Computed values

crystal; space group; system; method; energy relative to the C2 ordering with 50% unlike pairs [meV per atom]
Ag2B2SSe3; C2, monoclinic; C2 chemical order, 33% hetero-pairs; DFT (PBEsol); 3.038